Calculated properties

[r²SCAN] (11-26)[1-100] symmetric tilt grain boundary of hcp Hf (remark: a lower structure may exist): shortest Hf–Hf interatomic distance = 2.84 Å